Simulation summary

formula & system & theory & remark & result \\
\hline
reaction AlH2(N(CH3)2)* → AlH2* + N(CH3)2* on Al-terminated D023-ZrAl3(110) & - & harmonic transition-state theory on r2SCAN+rVV10//rev-vdW-DF2 & the same calculation in rev-vdW-DF2 missed its lab check on barriers & log10 of the rate constant of the forward reaction in s⁻¹ at 200 °C 4.5; log10 of the rate constant of the forward reaction in s⁻¹ at 300 °C 6.1; log10 of the rate constant of the forward reaction in s⁻¹ at 400 °C 7.2; common logarithm of the rate constant of the back reaction in s⁻¹ per site, at 300 °C and unit coverages 6.1; log₁₀ of the surface reaction probability per collision from the gas phase at 300 °C 0.0 \\
reaction Ir(MeCp)(cod)* → Ir(cyclo[C(CH2)CHCHCHCH])(cod)* + H* on Ir(211) precovered with 1.1 (MeCp) per nm² & 1.82 nm² cell, cod: 1,5-cyclooctadiene & harmonic transition-state theory on RPBE//rev-vdW-DF2 & an adsorbate's ring lies on the surface, and has nearly left its metal; may be too fast, as any rise to the separated fragments isn't counted & log10 of the rate constant of the forward reaction in s⁻¹ at 200 °C 6.7; log10 of the rate constant of the forward reaction in s⁻¹ at 300 °C 7.7; log10 of the rate constant of the forward reaction in s⁻¹ at 400 °C 8.4 \\
surface decomposition of AlH(CH$_{2}$CHCH$_{2}$)* to Al(CH$_{2}$CHCH$_{2}$)* + H* on the Al termination of NiAl(100) & - & harmonic transition-state theory on RPBE//rev-vdW-DF2 & - & log10 of the rate constant of the forward reaction in s⁻¹ at 200 °C 11.1; log10 of the rate constant of the forward reaction in s⁻¹ at 300 °C 11.6; log10 of the rate constant of the forward reaction in s⁻¹ at 400 °C 11.9; common logarithm of the rate constant of the back reaction in s⁻¹ per site, at 300 °C and unit coverages 9.9 \\
(CH3)2NNH2(ads) → N(CH3)2(ads) + NH2(ads) on EtCp-precovered Rh(111) (1.9 (EtCp) per nm²) & 1.57 nm² of surface per periodic cell & harmonic transition-state theory on optB88-vdW//rev-vdW-DF2 & the same calculation in rev-vdW-DF2 missed its lab check on clean surfaces' barriers; may be too fast, as any rise to the separated fragments isn't counted & log10 of the rate constant of the forward reaction in s⁻¹ at 200 °C 11.2; log10 of the rate constant of the forward reaction in s⁻¹ at 300 °C 11.5; log10 of the rate constant of the forward reaction in s⁻¹ at 400 °C 11.8 \\
reaction SiH3CH3* → CH3* + SiH3* on Si-terminated IrSi(011) (axes b < a < c) precovered with 8.9 CH3 per nm² & 1.57 nm² cell & harmonic transition-state theory on r2SCAN+rVV10//rev-vdW-DF2 & the same calculation in rev-vdW-DF2 missed its lab check on clean surfaces' barriers; the layer rearranges into a lower form than its reference; the layer has a lower arrangement that the search missed; the barrier may be too high, as the path starts above the reactants' lowest state; counts from the reactant's rearranged layer; the top may be too high, as its layer is in a higher form than the reactant's; the barrier may be too low, as DFT didn't follow the whole path & log10 of the rate constant of the forward reaction in s⁻¹ at 200 °C -18.1; log10 of the rate constant of the forward reaction in s⁻¹ at 300 °C -12.7; log10 of the rate constant of the forward reaction in s⁻¹ at 400 °C -8.9 \\
loss of one H atom from adsorbed BH$_{3}$ to the Ru(0001) surface, leaving BH$_{2}$* and H*, at a boron precoverage of 23.6 atoms per nm² & 1.02 nm² cell & harmonic transition-state theory on r2SCAN+rVV10//rev-vdW-DF2 & the same calculation in rev-vdW-DF2 missed its lab check on clean surfaces' barriers; the surface itself rearranges; the layer rearranges into a lower form than its reference; the layer has a lower arrangement that the search missed; the saddle has no imaginary mode on a rigid slab; counts from the reactant's rearranged layer; the top may be too high, as its layer is in a higher form than the reactant's; the search may have missed a lower arrangement of the layer & log10 of the rate constant of the forward reaction in s⁻¹ at 200 °C 8.0; log10 of the rate constant of the forward reaction in s⁻¹ at 300 °C 8.8; log10 of the rate constant of the forward reaction in s⁻¹ at 400 °C 9.4 \\
iodine transfer to the surface (SiH$_{2}$I$_{2}$* → SiH$_{2}$I* + I*) on Si-terminated C54-TiSi$_{2}$(111) with an initial Cl adatom density of 10.3 nm⁻² & 1.36 nm² cell & harmonic transition-state theory on r2SCAN+rVV10//rev-vdW-DF2 & the same calculation in rev-vdW-DF2 missed its lab check on clean surfaces' barriers; the surface itself rearranges; the layer rearranges into a lower form than its reference; the layer has a lower arrangement that the search missed; the barrier may be too high, as the path starts above the reactants' lowest state; counts from the reactant's rearranged layer; the top may be too high, as its layer is in a higher form than the reactant's; may include a further rebuilding of the surface; no saddle was found on the path & log10 of the rate constant of the forward reaction in s⁻¹ at 200 °C -13.1; log10 of the rate constant of the forward reaction in s⁻¹ at 300 °C -8.4; log10 of the rate constant of the forward reaction in s⁻¹ at 400 °C -5.1 \\
loss of one F atom from adsorbed SiF$_{3}$N(CH$_{3}$)$_{2}$ to the Co/Si-terminated CoSi$_{2}$(110) surface, leaving SiF$_{2}$N(CH$_{3}$)$_{2}$* and F* & - & harmonic transition-state theory on RPBE//rev-vdW-DF2 & the saddle is mainly another motion than the bond's breaking; the reactant is unbound in this method, so this means little & log10 of the rate constant of the forward reaction in s⁻¹ at 200 °C 3.9; log10 of the rate constant of the forward reaction in s⁻¹ at 300 °C 5.3; log10 of the rate constant of the forward reaction in s⁻¹ at 400 °C 6.3 \\
reaction Ru(chd)* → Ru(cyclo[CH2CHCHCHCHCH])* + H* on Al/Ru-terminated RuAl(110) & chd: 1,3-cyclohexadiene & harmonic transition-state theory on optB88-vdW//rev-vdW-DF2 & the same calculation in rev-vdW-DF2 missed its lab check on barriers; the barrier may be too low, as DFT didn't follow the whole path & log10 of the rate constant of the forward reaction in s⁻¹ at 200 °C 8.8; log10 of the rate constant of the forward reaction in s⁻¹ at 300 °C 9.5; log10 of the rate constant of the forward reaction in s⁻¹ at 400 °C 10.1 \\
the reaction Al(N(CH3)2)(Me-amd)* → Al(N(CH3)2)* + Me-amd* on Al/Cu-terminated η2-CuAl(001) (axes b < c < a) & Me-amd: N,N'-dimethylacetamidinate & harmonic transition-state theory on RPBE//rev-vdW-DF2 & the saddle has no imaginary mode on a rigid slab; DFT didn't follow the whole path & log10 of the rate constant of the forward reaction in s⁻¹ at 200 °C -1.3; log10 of the rate constant of the forward reaction in s⁻¹ at 300 °C 1.1; log10 of the rate constant of the forward reaction in s⁻¹ at 400 °C 2.7; common logarithm of the rate constant of the back reaction in s⁻¹ per site, at 300 °C and unit coverages -1.6 \\
reaction AlH2(Me-amd)* → AlH(Me-amd)* + H* on Co(0001) & Me-amd: N,N'-dimethylacetamidinate & harmonic transition-state theory on rev-vdW-DF2 & this method missed its lab check on barriers; the barrier may be too low, as DFT didn't follow the whole path & log10 of the rate constant of the forward reaction in s⁻¹ at 200 °C 12.4; log10 of the rate constant of the forward reaction in s⁻¹ at 300 °C 12.7; log10 of the rate constant of the forward reaction in s⁻¹ at 400 °C 12.8; common logarithm of the rate constant of the back reaction in s⁻¹ per site, at 300 °C and unit coverages 3.9; log₁₀ of the surface reaction probability per collision from the gas phase at 300 °C 0.0 \\
reaction RuF* → Ru* + F* on Ru/Si-terminated CsCl-type RuSi(110) precovered with 14.4 Ru per nm² & 0.97 nm² cell & harmonic transition-state theory on rev-vdW-DF2 & this method missed its lab check on clean surfaces' barriers; the surface itself rearranges; the program warned about an electronic state & log10 of the rate constant of the forward reaction in s⁻¹ at 200 °C 5.0; log10 of the rate constant of the forward reaction in s⁻¹ at 300 °C 6.3; log10 of the rate constant of the forward reaction in s⁻¹ at 400 °C 7.2; common logarithm of the rate constant of the back reaction in s⁻¹ per site, at 300 °C and unit coverages 5.4 \\
loss of the cyclic C(CH$_{2}$CH$_{2}$)CHCHCHCH ligand from adsorbed Mo(cyclo-C(CH$_{2}$CH$_{2}$)CHCHCHCH) to the Mo(110) surface, leaving Mo* & - & harmonic transition-state theory on r2SCAN+rVV10//rev-vdW-DF2 & the same calculation in rev-vdW-DF2 missed its lab check on barriers; an adsorbate's ring lies on the surface, and has nearly left its metal; the barrier may be far too high, as the path may not begin at the reactant's lowest pose & log10 of the rate constant of the forward reaction in s⁻¹ at 200 °C 6.7; log10 of the rate constant of the forward reaction in s⁻¹ at 300 °C 7.8; log10 of the rate constant of the forward reaction in s⁻¹ at 400 °C 8.5 \\
Ti(CH$_{3}$)Cl$_{3}$* + SiI$_{3}$* -> Ti(CH$_{3}$)Cl$_{2}$* + SiClI$_{3}$* on Si/Ti-terminated Ti$_{5}$Si$_{3}$ (0001) & - & harmonic transition-state theory on optB88-vdW//rev-vdW-DF2 & the same calculation in rev-vdW-DF2 missed its lab check on barriers; the program warned about an electronic state; only an estimate, as no saddle converged & 200 °C forward rate constant per site at unit coverages, log10(k/s⁻¹) -4.2; 300 °C forward rate constant per site at unit coverages, log10(k/s⁻¹) -1.2; 400 °C forward rate constant per site at unit coverages, log10(k/s⁻¹) 0.9 \\
reaction AlCl3* → AlCl2* + Cl* on Al-terminated θ-CuAl2(001) precovered with 3.8 (Cp) per nm² & 1.83 nm² cell & harmonic transition-state theory on r2SCAN+rVV10//rev-vdW-DF2 & the same calculation in rev-vdW-DF2 missed its lab check on clean surfaces' barriers; the surface itself rearranges; the layer rearranges into a higher form than its reference, and a lower one may exist; the search may have missed a lower arrangement of the layer; only an estimate, as no saddle converged; may be too fast, as any rise to the separated fragments isn't counted & log10 of the rate constant of the forward reaction in s⁻¹ at 200 °C -4.4; log10 of the rate constant of the forward reaction in s⁻¹ at 300 °C -1.6; log10 of the rate constant of the forward reaction in s⁻¹ at 400 °C 0.4 \\
the reaction SiBrCl2* → SiBrCl* + Cl* on Si-terminated HfSi(210) (axes b < c < a) & - & harmonic transition-state theory on optB88-vdW//rev-vdW-DF2 & the same calculation in rev-vdW-DF2 missed its lab check on barriers & log10 of the rate constant of the forward reaction in s⁻¹ at 200 °C 11.9; log10 of the rate constant of the forward reaction in s⁻¹ at 300 °C 12.0; log10 of the rate constant of the forward reaction in s⁻¹ at 400 °C 12.1; common logarithm of the rate constant of the back reaction in s⁻¹ per site, at 300 °C and unit coverages 8.3 \\
reaction Si3H8* → SiH3SiHSiH3* + H* on Si-terminated PtSi(011) (axes b < a < c) precovered with 4.4 PF3 per nm² & 1.58 nm² cell & harmonic transition-state theory on optB88-vdW//rev-vdW-DF2 & the same calculation in rev-vdW-DF2 missed its lab check on clean surfaces' barriers; the layer has a lower arrangement that the search missed; the search may have missed a lower arrangement of the layer; may be too fast, as any rise to the separated fragments isn't counted & log10 of the rate constant of the forward reaction in s⁻¹ at 200 °C 8.2; log10 of the rate constant of the forward reaction in s⁻¹ at 300 °C 8.6; log10 of the rate constant of the forward reaction in s⁻¹ at 400 °C 9.0; log₁₀ of the reaction probability per gas-surface collision at 300 °C, without blocking by the layer -1.8 \\
loss of one I atom from adsorbed Hf(NH$_{3}$)I$_{4}$ to the Hf/N-terminated HfN(100) surface, leaving Hf(NH$_{3}$)I$_{3}$* and I* & - & harmonic transition-state theory on RPBE//rev-vdW-DF2 & - & log10 of the rate constant of the forward reaction in s⁻¹ at 200 °C 7.6; log10 of the rate constant of the forward reaction in s⁻¹ at 300 °C 8.4; log10 of the rate constant of the forward reaction in s⁻¹ at 400 °C 9.0; common logarithm of the rate constant of the back reaction in s⁻¹ per site, at 300 °C and unit coverages 8.6 \\
reaction Rh(Cp)* → Rh(cyclo[CCHCHCHCH])* + H* on Al/Rh-terminated RhAl(110) precovered with 3.0 Cl per nm² & 1.01 nm² cell & harmonic transition-state theory on optB88-vdW//rev-vdW-DF2 & the same calculation in rev-vdW-DF2 missed its lab check on clean surfaces' barriers & log10 of the rate constant of the forward reaction in s⁻¹ at 200 °C -2.2; log10 of the rate constant of the forward reaction in s⁻¹ at 300 °C 0.4; log10 of the rate constant of the forward reaction in s⁻¹ at 400 °C 2.2; common logarithm of the rate constant of the back reaction in s⁻¹ per site, at 300 °C and unit coverages 4.2 \\
the reaction Pt(CH3)(CO)2* → Pt(CO)2* + CH3* on Pt(111) & - & harmonic transition-state theory on optB88-vdW//rev-vdW-DF2 & the same calculation in rev-vdW-DF2 missed its lab check on barriers; a ligand is bound by another atom than usual; the barrier may be too low, as DFT didn't follow the whole path; an earlier saddle may be higher & log10 of the rate constant of the forward reaction in s⁻¹ at 200 °C 8.6; log10 of the rate constant of the forward reaction in s⁻¹ at 300 °C 9.4; log10 of the rate constant of the forward reaction in s⁻¹ at 400 °C 10.0 \\
surface reaction SiI$_{2}$CH$_{3}$* → CH$_{3}$* + SiI$_{2}$* on tetragonal MoSi$_{2}$(110) (Mo/Si termination) & - & harmonic transition-state theory on r2SCAN+rVV10//rev-vdW-DF2 & the same calculation in rev-vdW-DF2 missed its lab check on barriers & log10 of the rate constant of the forward reaction in s⁻¹ at 200 °C -9.5; log10 of the rate constant of the forward reaction in s⁻¹ at 300 °C -5.6; log10 of the rate constant of the forward reaction in s⁻¹ at 400 °C -2.9; common logarithm of the rate constant of the back reaction in s⁻¹ per site, at 300 °C and unit coverages 2.4 \\
surface decomposition of CH$_{3}$N(CH$_{2}$)CH$_{2}$* to CH$_{3}$N(CH)CH$_{2}$* + H* on the Al termination of Ni$_{2}$Al$_{3}$(10$\bar{1}$1) & - & harmonic transition-state theory on rev-vdW-DF2 & this method missed its lab check on barriers & log10 of the rate constant of the forward reaction in s⁻¹ at 200 °C 2.1; log10 of the rate constant of the forward reaction in s⁻¹ at 300 °C 4.2; log10 of the rate constant of the forward reaction in s⁻¹ at 400 °C 5.7; common logarithm of the rate constant of the back reaction in s⁻¹ per site, at 300 °C and unit coverages 5.4 \\
the reaction SiClF3* → SiF3* + Cl* on Ni/Si-terminated NiSi(010) (axes b < a < c) & - & harmonic transition-state theory on rev-vdW-DF2 & this method missed its lab check on barriers & log10 of the rate constant of the forward reaction in s⁻¹ at 200 °C 7.6; log10 of the rate constant of the forward reaction in s⁻¹ at 300 °C 8.4; log10 of the rate constant of the forward reaction in s⁻¹ at 400 °C 8.9; common logarithm of the rate constant of the back reaction in s⁻¹ per site, at 300 °C and unit coverages 0.0; log₁₀ of the surface reaction probability per collision from the gas phase at 300 °C -5.4 \\
the reaction WO2Cl2* → WOCl2* + O* on Si-terminated tetragonal WSi2(112) precovered with 4.8 CH3 per nm² & 1.24 nm² cell & harmonic transition-state theory on optB88-vdW//rev-vdW-DF2 & the same calculation in rev-vdW-DF2 missed its lab check on clean surfaces' barriers; the surface itself rearranges; the layer rearranges into a higher form than its reference, and a lower one may exist; the saddle has no imaginary mode on a rigid slab; may be too fast, as any rise to the separated fragments isn't counted & log10 of the rate constant of the forward reaction in s⁻¹ at 200 °C 11.1; log10 of the rate constant of the forward reaction in s⁻¹ at 300 °C 11.3; log10 of the rate constant of the forward reaction in s⁻¹ at 400 °C 11.4 \\